First-principles data

Compound	Symmetry	Case	Theory	Remark	Result
RuRh8	-	(100) film, about 8 Å thick ({110} on the underlying cubic axes)	HSE06	-	D(E) averaged from about 0.2 eV below to about 0.2 eV above EF 0.762 states/eV per atom
Pb3Sn2S3Se2	I4mm	-	PBEsol	-	average volume per atom 26.0 Å^3/atom
GaInTe3	#1	-	PBEsol+D3	-	calculated highest occupied to lowest unoccupied eigenvalue gap 0.163 eV
BiTi6Zn	#187	Pb_Bi center, 1 in every 6 substituted	r2SCAN	doubtful: the average over energy may be far from the value at the Fermi level itself, and can even change the other way	D(E) averaged from about 0.4 eV below to about 0.4 eV above EF 1.080 states/eV per atom
CCrN3W3	#156	-	PBEsol	-	D(E) averaged from about 0.4 eV below to about 0.4 eV above EF 0.507 states/eV per atom
CoPt3Se6	R-3	-	vdW-DF-C09	-	D(E) averaged from about 0.4 eV below to about 0.4 eV above EF 0.539 states/eV per atom
Rh2NiGa3	P4/mmm	neutral Rh vacancy, 24-atom cell	HSE06	-	D(E) averaged from about 0.4 eV below to about 0.4 eV above EF 0.306 states/eV per atom
Ag4Zn2Ga5	C2/m	(001) surface, 12.6 Å film	PBEsol	-	work function φ 4.51 eV
AlGaS4Sr	#125	Sn_Al center, 1 in every 4 substituted	HSE06	doubtful: it includes the strain energy of another functional's geometry	substitution energy 3.90 eV
Cs2MgBr4	I4/mmm	-	LDA	-	average volume per atom 33.6 Å^3/atom
Sr4IrPd	C2/c	(001) surface, 9.6 Å film	PBEsol	-	D(E) averaged from about 0.2 eV below to about 0.2 eV above EF 0.719 states/eV per atom
trirutile O6Ta2V	-	Cu_Ta center, 1 in every 8 substituted	r2SCAN	not the ground state	total spin magnetic moment of the cell 8 Bohr magnetons; maximum atom-resolved spin moment 1.857 Bohr magnetons